Computed values

| Crystal | Space group | System | Theory | Remark | Result |
|---|---|---|---|---|---|
| sinoite (Si2N2O) | - | P atom occupying a Si lattice site, N↑ − N↓ equivalent to 1 μB at q = -2 and 0 μB at q = -3, higher-lying local minimum at q = -2 | HISS | it has rearranged away from the named sites; one charge is never the lowest (negative U); this method missed its lab check | triple acceptor level (2-/3-) above E_v 6.29 eV; triple acceptor level (2-/3-) below E_c 1.14 eV |
| 4H-SiC | - | B atom occupying a C lattice site paired with a Sc atom occupying a Si lattice site, charge-state-specific ground-state geometry | DD-r2SCAN | the pair may not be bound; its two charges lie on unlike sites or axes; not checked against measurements | double acceptor level (-/2-) above E_v 2.62 eV; shift per unit pressure of the (-1/-2) defect level measured from the valence band edge, E_T − E_V 7 meV/GPa; pressure dependence of the (-1/-2) level depth below E_C, d(E_C − E_T)/dP -4 meV/GPa |
| HfO2 | Pca21 | La on Hf's site, net spin 1 μB at charge 0 and 0 μB at charge -1 | hybrid DFT (HSE06) | the same atoms are lower as another defect | acceptor level (0/-) above E_v 0.76 eV; acceptor level (0/-) below E_c 5.33 eV |
| cubic Mg1 Se4 Zn3 | P-43m, #215 | Pd atom occupying a Mg lattice site, atomically ordered alloy | hybrid DFT (HSE06) | less sure for a partly filled d or f shell; the host's gap may be too narrow | donor level (+/0) above E_v 0.56 eV; donor level (+/0) below E_c 2.08 eV; acceptor level (0/-) above E_v 1.43 eV; acceptor level (0/-) below E_c 1.21 eV |
| Hf1 O4 Zr1 | P-1, #2 | Li atom occupying a Zr lattice site, atomically ordered alloy | r2SCAN with HSE06 band edges + a polaron self-interaction correction | an unsure finite-size correction; a charge may not be stable; the host's gap may be too narrow; the carriers probably lie mostly on the host's atoms | triple acceptor level (2-/3-) above E_v 1.59 eV; triple acceptor level (2-/3-) below E_c 3.79 eV |
| W-atom interstitial in amorphous SiCN:H film material with hydrogen concentration of 21 at.% | - | ensemble mean over amorphous models, lowest-energy site in each | HSE06 on r2SCAN geometries | not checked against measurements; the glass is a bond-switching model; the guest binds to a flaw of the glass in some cells; inside a band | transition level (4+/3+) above E_v -0.42 eV |
| monoclinic ZrO2 | - | O interstitial, N↑ − N↓ equivalent to 0 μB at q = 0 and 1 μB at q = -1 | hybrid DFT (HSE06) | one charge is never the lowest (negative U) | acceptor level (0/-) above E_v 2.95 eV; acceptor level (0/-) below E_c 2.34 eV |
| trigonal YOF | - | N atom occupying an O lattice site | hybrid DFT (HSE06) | the host's gap may be too narrow; not checked against measurements | transition level (4+/2+) above E_v 1.77 eV; transition level (4+/2+) below E_c 4.87 eV; acceptor level (0/-) above E_v 2.50 eV; acceptor level (0/-) below E_c 4.14 eV |
| Al1 N1 | - | Li atom occupying an Al lattice site paired with a Si atom occupying an Al lattice site, charge-state-specific ground-state geometry | DD-r2SCAN | the spin is unsure; not checked against measurements | donor level (+/0) above E_v 1.18 eV; shift per unit pressure of the (+1/0) defect level measured from the valence band edge, E_T − E_V -8 meV/GPa; pressure dependence of the (+1/0) level depth below E_C, d(E_C − E_T)/dP 52 meV/GPa |
| Si atom adsorbed on the surface of a freestanding 1T-PtSe2 monolayer | - | - | dielectric-dependent range-separated hybrid r2SCAN | the same atoms are lower as another defect; such values missed their lab check | acceptor level (0/-) above E_v 1.67 eV; acceptor level (0/-) below E_c 0.80 eV; vacuum-referenced (0/-1) charge transition level -4.77 eV |
| zinc-blende GaAs | F-43m | Ga on As's site next to S on As's site, in its lowest form at each charge | DD-r2SCAN | the spin is unsure | donor level (+/0) above E_v 0.22 eV; shift per unit pressure of the (+1/0) defect level measured from the valence band edge, E_T − E_V -5 meV/GPa; pressure dependence of the (+1/0) level depth below E_C, d(E_C − E_T)/dP 119 meV/GPa |
| rhombohedral perovskite LaAlO3 | - | N atom occupying an O lattice site, N↑ − N↓ equivalent to 1 μB at q = +2 and 2 μB at q = +1, higher-lying local minimum at q = +1 | HISS | one charge is never the lowest (negative U); this method missed its lab check | double donor level (2+/+) above E_v 5.29 eV; double donor level (2+/+) below E_c 0.87 eV |
| cuprite (Cu2O) | - | Cl atom occupying an O lattice site paired with a N atom occupying an O lattice site, charge-state-specific ground-state geometry | hybrid DFT (HSE06) | not checked against measurements | donor level (+/0) above E_v 0.13 eV; shift per unit pressure of the (+1/0) defect level measured from the valence band edge, E_T − E_V -1 meV/GPa; pressure dependence of the (+1/0) level depth below E_C, d(E_C − E_T)/dP 25 meV/GPa |
| cubic B1 N1 | F-43m, #216 | interstitial Si atom | r2SCAN with HSE06 band edges | a lower state may be missing; the guest may have taken a host atom's site; not converged with the cell's size; the host's gap may be too narrow | acceptor level (0/-) above E_v 5.36 eV; acceptor level (0/-) below E_c 0.43 eV |
| monoclinic Al7 N8 Sc1 | Cm, #8 | Se atom occupying a N lattice site, ordered compound, not a random alloy, Wyckoff site 2a, 4 × Al at d_avg = 1.94 Å | r2SCAN with HSE06 band edges + a polaron self-interaction correction | the host's gap may be too narrow; this method missed its lab check | donor level (+/0) above E_v 4.90 eV; donor level (+/0) below E_c 0.45 eV |
| tetragonal Al1 Ga1 Sb2 | P-4m2, #115 | Ni atom occupying a Ga lattice site, atomically ordered alloy | hybrid DFT (HSE06) | spin-orbit coupling matters here, and is left out; may be too deep; less sure for a partly filled d or f shell; a charge may not be stable; this method missed its lab check | double acceptor level (-/2-) above E_v 0.89 eV; double acceptor level (-/2-) below E_c 0.20 eV |
| rhombohedral MoS2 | - | Ge atom occupying a Mo lattice site | hybrid DFT (HSE06) | - | acceptor level (0/-) above E_v 0.17 eV |
| tetragonal Mg1 Se2 Zn1 | P-4m2, #115 | Pd atom occupying a Zn lattice site, atomically ordered alloy | r2SCAN+rVV10 with HSE06 band edges | less sure for a partly filled d or f shell; the host's gap may be too narrow | donor level (+/0) above E_v 0.62 eV; donor level (+/0) below E_c 2.32 eV; acceptor level (0/-) above E_v 1.69 eV; acceptor level (0/-) below E_c 1.26 eV |
| Sn on S's site in free-standing monolayer 1T-SnS2 | - | - | dielectric-dependent range-separated hybrid r2SCAN | a charge is only barely stable; such values missed their lab check | double acceptor level (-/2-) above E_v 3.48 eV; double acceptor level (-/2-) below E_c 0.11 eV; vacuum-referenced (-1/-2) charge transition level -4.55 eV |
| ceria (CeO2) | Fm-3m, #225 | Re atom occupying a Ce lattice site | hybrid DFT (HSE06) | spin-orbit coupling matters here, and is left out; less sure for a partly filled d or f shell; r2SCAN misplaces the host's 4f levels; the host's gap may be too narrow | triple donor level (3+/2+) above E_v 2.47 eV; triple donor level (3+/2+) below E_c 1.16 eV; double donor level (2+/+) above E_v 2.86 eV; double donor level (2+/+) below E_c 0.77 eV |
| Co_Mo–V_Se complex in free-standing monolayer 2H-MoSe2 | - | - | dielectric-dependent range-separated hybrid r2SCAN | such values missed their lab check | double acceptor level (-/2-) above E_v 2.20 eV; double acceptor level (-/2-) below E_c 0.23 eV; vacuum-referenced (-1/-2) charge transition level -3.78 eV |
| alpha-quartz SiO2 | P3221, #154 | S atom occupying an O lattice site paired with an interstitial H atom, N↑ − N↓ equivalent to 0 μB at q = +1 and 1 μB at q = 0, higher-lying local minimum at q = 0 | DFT (r2SCAN) | one charge is never the lowest (negative U); this method missed its lab check | donor level (+/0) above E_v 4.88 eV; donor level (+/0) below E_c 1.73 eV |
| α-Al2O3 | R-3c | Mg on Al's site next to a vacancy of O, net spin 1 μB at charge 0 and 0 μB at charge -1 | hybrid DFT (HSE06) | - | acceptor level (0/-) above E_v 4.65 eV; acceptor level (0/-) below E_c 3.47 eV |
| zircon (ZrSiO4) | - | interstitial P atom | DD-RSH-CAM | a lower state may be missing; this method missed its lab check | transition level (3+/-) above E_v 5.10 eV; transition level (3+/-) below E_c 2.90 eV; transition level (-/3-) above E_v 6.32 eV; transition level (-/3-) below E_c 1.68 eV |